With r2SCAN+rVV10//rev-vdW-DF2, we obtain for the reaction MoHCp2* → MoH(Cp)* + (Cp)* on Si-terminated tetragonal MoSi2(112) (remark: the same calculation in rev-vdW-DF2 missed its lab check) a forward activation barrier from the adsorbed reactant of 1.08 eV.
With r²SCAN, we obtain for the interstitial-substitutional B-P pair (P on the Cu site) in Cu (Fm-3m, #225) (108-site cell, d_pair = 4.03 Å, 1 host neighbor in common, CN(B–Cu) = 6) (remark: not checked against measurements; the lone B has another site of nearly the same energy) a binding energy (positive for attraction) of 0.023 eV.
Calculations on AlBr3 adsorbed on Al-terminated Al3Ta(110) with detailed balance with unit sticking on RPBE//rev-vdW-DF2 (remark: the same calculation in rev-vdW-DF2 missed its lab check on binding energies) yield a log10 of the desorption rate constant in s⁻¹ at 200 °C of 1.9, a log10 of the desorption rate constant in s⁻¹ at 300 °C of 4.4 and a log10 of the desorption rate constant in s⁻¹ at 400 °C of 6.2.
With ωB97M-V//r2SCAN+rVV10, we obtain for hexafluoroacetylacetone (enol) adsorbed on Si(100)-(2×1), with one H on each dimer atom (associative (non-dissociative) adsorption at 0.85 nm⁻²) (remark: not checked against measurements; at best metastable, as a reacted form is lower in r2SCAN+rVV10) an adsorption energy, defined as E(adsorbate/surface) − E(surface) − E(free adsorbate) of -0.44 eV.
With r2SCAN+rVV10, we obtain for the reaction O-H* + HfCpCl3 → O-HfCl3* + CpH (HfCpCl3 = trichloro(cyclopentadienyl)hafnium) on amorphous SiO2 with a methylated surface, used as a model of SiOCH, having 2.8 Si-CH3 and 1.4 OH per square nanometer (1.45 nm² supercell) (remark: one patch of a glass that a learned potential made; the slab may have a lower form) a d_TS(H–C) of the bond formed in the reaction of 1.37 Å, a d_TS(Hf–O) of the bond formed in the reaction of 2.13 Å, a d_TS(O–H) of the bond cleaved in the reaction of 1.28 Å and a lower limit of the transition-state imaginary frequency of 1047 cm⁻¹.
Calculations on single V adatom on a free-standing pristine 1H-MoTe2 monolayer with RPBE on r2SCAN+rVV10 geometries (remark: the same calculation in r2SCAN+rVV10 missed its lab check) yield a maximum binding energy over all sites, relative to the free atom (positive = bound) of 3.63 eV and a transition-state energy relative to the isolated atom, for passage through the sheet of -0.54 eV.
With HSE06, we obtain for fluorine replacing nitrogen (F_{N}) in wurtzite InN (P6_3mc, #186) (remark: a further charge may be stable; this method missed its lab check) a highest stable charge q of 2 e and a minimum stable charge state of 0.00 e.
Calculations on TiO2 (structure type: anatase) (+3% biaxially strained (100) film, Imma structure) with GGA-PBEsol (remark: not checked against measurements) yield a lowest zone-centre optical mode frequency (24-atom cell, LO–TO splitting neglected) of 50 cm⁻¹ and a Gamma-point frequency of the top optical branch (24-atom cell, nonanalytic term omitted) of 787 cm⁻¹.
With CCSD(T)//ωB97X-D3(BJ), we obtain for the HfBr⁺ + Cl + 2e⁻ channel in electron ionization of gaseous HfClBr (remark: not checked against measurements) a thermodynamic threshold (T = 0 K) of 12.20 eV.
With ωB97M-V/SMD//B3LYP-D4, we obtain for the SiH-Si + OH⁻ reaction in water (Si–Si cleavage below the dimer, H-capped Si9 cluster of Si(100)) (extra explicit waters: 3, etchant: 1 M, mechanism: associative) (remark: this method missed its lab check) a Gibbs energy change ΔG for forming the prereaction complex from the separated reactants at 25 °C of 31.3 kJ mol⁻¹, a free energy of the Si–O bond-forming transition state TS1 relative to the isolated reactants at 25 °C of 49.3 kJ mol⁻¹, a Gibbs free energy of the first intermediate (adduct) relative to the separated reactants at 25 °C of 30.0 kJ mol⁻¹, a ΔG(TS2, Si–Si cleavage) vs. separated reactants at 25 °C of 46.4 kJ mol⁻¹, a G(INT2) − G(separated reactants) at 25 °C (bond broken, new group on the center) of 26.7 kJ mol⁻¹ and a Gibbs free energy change at 25 °C from the isolated reactants to the third transition state (transfer of hydrogen) of 34.9 kJ mol⁻¹.
Calculations on (diisopropylamino)silane adsorbed on a full inhibitor layer of butanethiol (bound by BuSH → C4H9S* + ½ H2; 5.9 per nm²), less one molecule per cell, on bare Mo(110) surface (cell footprint 1.54 nm², gas pressure set to 10 Pa) with transition-state theory on rev-vdW-DF2//r2SCAN+rVV10 (remark: not checked against measurements; with estimated vibrations) yield a log10 of the equilibrium fractional coverage by the intact molecule at 250 °C, ignoring reactions of -10.3.
With r2SCAN+rVV10//rev-vdW-DF2, we obtain for the reaction of surface-bound MoO(OH) with one hydrogen adatom that leaves MoO and H2O adsorbed on the Mo/N-terminated (001) face of beta-phase Mo2N (remark: this method puts whole depositions too far uphill) an energy of reaction with all species adsorbed separately of 2.15 eV.
With r2SCAN+rVV10//rev-vdW-DF2, we obtain for the reaction Si(CH3)3(OC(CF3)(CHC(CF3)(O)))* → hfac* + Si(CH3)3* on Ir(111) (hfac: hexafluoroacetylacetonate) (remark: not checked against measurements) an energy of reaction with all species adsorbed separately of -0.03 eV.
With RPA+rSE@PBEsol//r2SCAN+rVV10, we obtain for SiMe3(OMe) adsorbed on bare Ge(100), with buckled dimers (p(2×2)) (associative (non-dissociative) adsorption at 0.78 nm⁻²) (remark: not checked against measurements) an adsorption energy, defined as E(adsorbate/surface) − E(surface) − E(free adsorbate) of -0.98 eV.
Calculations on the gas-phase dissociative electron attachment e⁻ + OsO2F → OsOF + O⁻ with B2GP-PLYP-D3(BJ)//ωB97X-D3(BJ) (remark: not checked against measurements) yield a thermodynamic threshold (T = 0 K) of 4.90 eV.
With harmonic transition-state theory on RPBE//rev-vdW-DF2, we obtain for the reaction CHCHCHCHC* + O* → CHCHCCHC* + OH* on the Co(0001) surface a common logarithm of the rate constant of the forward reaction in s⁻¹ per site, at 200 °C and unit coverages of -0.7, a common logarithm of the rate constant of the forward reaction in s⁻¹ per site, at 300 °C and unit coverages of 1.7, a common logarithm of the rate constant of the forward reaction in s⁻¹ per site, at 400 °C and unit coverages of 3.4 and a log₁₀(k_−1/s⁻¹), reverse step, per site with θ = 1 for each reacting adsorbate, T = 300 °C of 5.2.
Calculations on interstitial oxygen (O_{i}) in corundum (Al2O3) (charge 0, atom: Al with 7 O at 1.85 to 2.26 Å, 2.3 Å from the defect) with r²SCAN yield an Al Bader charge q (ground state) of 2.52 e and a Bader charge difference Δq of Al (defective minus pristine crystal) of 0.01 e.
With HSE06, we obtain for a threefold-coordinated As with a dangling bond (bonded to three Ga) near the HfO2/GaAs(110) interface (1.3 Å into the GaAs from interface 1, the upper (110) face of GaAs against HfO2, total charge 0, reaction: As• + H2 → As-H + H) (remark: one path at one site in one model; the released atom ends up bonded, not free; an end point may not be fully relaxed; not checked against measurements) an energy of the transition state relative to the neutral passivated site alone and a free H atom of -0.60 eV and an energy of the final state relative to the neutral passivated site alone and a free H atom of -0.70 eV.
With r2SCAN+rVV10, we obtain for Rh adatom on free-standing 1H-MoSe2 monolayer with a MoSe_3 vacancy cut from the upper face, one Mo removed with three of its Se neighbours (remark: not checked against measurements; leaving the opening costs more) a through-layer migration barrier for an atom landing on the upper face, relative to its landing site of 0.77 eV and a permeation barrier through the sheet from the lower side, relative to the adsorption site where the atom lands of 0.77 eV.
Calculations on a nickel interstitial defect (Ni_{i}) in zinc-blende ZnSe (F-43m, #216) with G0W0@r2SCAN + r2SCAN relaxation energies (remark: a lower state may be missing; less sure for a partly filled d or f shell; the host's gap may be too narrow; not converged with the cell's size; not checked against measurements) yield an E(+1/0) - E_VBM of 1.86 eV.
Calculations on the reaction Ru(tmm)(CO)3 → Ru(tmm)(CO)2* + CO (Ru(tmm)(CO)3 = tricarbonyl(trimethylenemethane)ruthenium) at a full inhibitor layer of acetic acid (bound by AcOH + OH* → C2H3O2* + H2O; 3.8 per nm²) on disordered RuO2 layer on Ru(0001), with 3.8 OH per nm² (a model of ruthenium's native oxide) (1.57 nm² cell, gas at 10 Pa) with transition-state theory on rev-vdW-DF2//r2SCAN+rVV10 (remark: not checked against measurements; from a constrained structure, not a true saddle; its electronic state is in doubt; one patch of a glass that a learned potential made; the true top may be higher; with estimated vibrations) yield an Arrhenius activation energy for reaction from the adsorbed state (250 °C) of 1.82 eV, a log10 of the first-order rate constant for reaction of the adsorbed species, in s⁻¹, at 250 °C of -5.1 and a log10 of the probability of reaction per gas-surface collision at 250 °C of -16.7.
Calculations on nitrogen incorporated in place of oxygen in an amorphous oxide of In, Ga and Zn in the atomic ratio 2:3:1 (on a host O site, original nearest neighbours Ga (1.84 Å), Ga (1.85 Å) and In (2.16 Å)) with HSE06 (remark: a learned potential made the glass; not checked against measurements, and a related check on crystals missed; one site in one model) yield a ΔE_rxn of O vacancy filling (½N2 reference, charge 0 → -1, E_F = E_C, negative when favored) of -0.42 eV and a ΔE_rxn of O vacancy filling (½N2 reference, charge +2 → -1, E_F = E_C, negative when favored) of -0.85 eV.
With LC-ωPBE-D3(BJ)/SMD//B3LYP-D4, we obtain for Si-O bond breaking by HF + H3O⁺ (aqueous, SiO_xN_y cluster model Si(NHSiH3)(OSiH3)(OH)-OSiH3) (3 additional explicit water molecules, 1 M preassociated etchant, associative pathway) (remark: this method missed its lab check) a Gibbs energy change ΔG for forming the prereaction complex from the separated reactants at 25 °C of 16.8 kJ mol⁻¹, a relative Gibbs energy of TS1 (Si-F bond forming and H transfer, 25 °C, separated reactants taken as zero) of 34.3 kJ mol⁻¹, a ΔG_IM relative to the sum of the isolated reactants (adduct intermediate, T = 25 °C) of -4.1 kJ mol⁻¹, a G_rel of transition state 2 (H transfer and Si–O bond rupture, 25 °C, zero at the isolated reactants) of 37.4 kJ mol⁻¹ and a Gibbs free energy change from the separated reactants to the product complex at 25 °C of 17.0 kJ mol⁻¹.
With r²SCAN, we obtain for amorphous InGaZnO4 (quenching rate = 270 K/ps) with one O atom replaced by F (charge -1, as a fluoride ion, with two electrons trapped near it, with F bonded to Ga at 1.90 Å, In at 2.26 Å, In at 2.27 Å) (remark: a learned potential made the glass; in a larger cell the conduction band may take its electrons) a harmonic wavenumber of the highest localised defect vibration (host immobilised) of 460 cm⁻¹ and a Bader charge on that F atom of -0.82 e.
With HSE06 on r2SCAN+rVV10 geometries, we obtain for a free-standing (100) film of 4 cation layers cut from polar orthorhombic (Pca21) ZrO2 (polar axis c, with 2 × (O replaced by 2 F) on each face per 26 Å² cell) (remark: not checked against measurements; the k-mesh can miss a band edge) a mean IE of the two faces of 10.45 eV, an electron affinity averaged over both surfaces of 4.67 eV and a computed band gap (counting any surface states) of 5.78 eV.
Calculations on H⁻ production by DEA to gas-phase BH2Br with BHBr as the neutral fragment with B2GP-PLYP-D3(BJ)//ωB97X-D3(BJ) (remark: not checked against measurements) yield a thermodynamic threshold (T = 0 K) of 3.85 eV.
Calculations on a Zn atom (neighbours O at 1.92, 1.97, 1.97 and 2.22 Å; nearest metal Zn at 2.59 Å; 3.13 Å from the defect) at interstitial H (charge +1; as a hydroxyl; nearest metals Zn at 2.5 Å, Zn at 2.5 Å, In at 2.7 Å, In at 2.9 Å and Zn at 3.1 Å) in a-InZnO (In:Zn = 1:2) with LAK on r2SCAN geometries (remark: such values missed their lab check; a learned potential made the glass; includes a lasting rearrangement of the glass) yield a ⁶⁷Zn NMR quadrupolar coupling parameter C_Q of 26.3 MHz and an EFG asymmetry parameter η of 0.76.
With r2SCAN + T-matrix and Boltzmann transport, we obtain for yttrium replacing hafnium (Y_{Hf}) in monoclinic HfO2 (defects of charge -1 at 1 x 10^20 /cm^3, no scattering by free electrons or holes, axis convention c > b > a) (remark: this method missed its lab check on dopants that give free carriers; the defect's scattering is probably a little low; the host's anharmonic force constants fit less well than usual) an a-axis phonon thermal conductivity at 300 K of 12.4 W m⁻¹ K⁻¹, a phonon thermal conductivity in the b direction at 300 K of 13.7 W m⁻¹ K⁻¹ and a κ_ph (⊥ ab, T = 300 K) of 10.5 W m⁻¹ K⁻¹.
Calculations on an O atom (bonded to 2 In and 1 Ga; 3.35 Å from the defect) at interstitial H (charge +1; as a hydroxyl; nearest metals In at 2.6 Å, In at 2.7 Å, Ga at 2.8 Å, In at 2.8 Å and Ga at 2.9 Å) in a-InGaO (In:Ga = 1:1) with r²SCAN (remark: not checked against measurements; a learned potential made the glass; without the cell's charged background, about 0.2 eV higher per unit of positive charge; with the core hole its sign may differ) yield an initial-state O 1s core-level binding energy shift relative to the O average in the defect-free film of -0.03 eV and an initial-state O 1s core-level binding energy shift relative to the same atom in the defect-free structure of 0.21 eV.
Calculations on the reaction CHNC* → CH* + CN* on Ni-terminated δ-Ni2Si(100) (axes b < a < c) with harmonic transition-state theory on RPBE//rev-vdW-DF2 yield a lg(k_fwd/s⁻¹) at 200 °C of 4.3, a lg(k_fwd/s⁻¹) at 300 °C of 5.8, a lg(k_fwd/s⁻¹) at 400 °C of 6.9 and a log₁₀(k_−1/s⁻¹), reverse step, per site with θ = 1 for each reacting adsorbate, T = 300 °C of 1.7.
With HSE06 on r2SCAN geometries, we obtain for an O atom (neighbours Zn at 1.93 Å (which has 4 O), Zn at 1.93 Å (4 O), In at 2.01 Å (4 O); 2.78 Å from the defect) at an O vacancy holding one H (charge +1; as H on metal; the missing O was bonded to 3 In; nearest metals In at 2.1 Å, In at 2.2 Å, In at 2.9 Å, In at 3.5 Å and Zn at 3.6 Å) in amorphous In-Zn oxide (In:Zn = 1:5) (remark: such values missed their lab check; a learned potential made the glass) a ¹⁷O C_Q of 5.28 MHz and an EFG asymmetry parameter η of 0.35.
With r²SCAN, we obtain for arsenic replacing silicon (As_{Si}) in beta-Si3N4 (net charge -3 e) an average partial charge from Bader analysis of 2 nitrogen atoms 1.6 Å away from the defect center of -2.04 e, a Q_N (Bader, single atom at r = 2.3 Å from the defect centre) of -2.20 e, a Q_Si (Bader, single atom at r = 2.6 Å from the defect centre) of 3.02 e, a Q_N (Bader, single atom at r = 2.8 Å from the defect centre) of -2.20 e, an average partial charge from Bader analysis of 2 silicon atoms 2.8 Å away from the defect center of 3.08 e and a Q_Si (Bader, single atom at r = 2.9 Å from the defect centre) of 3.08 e.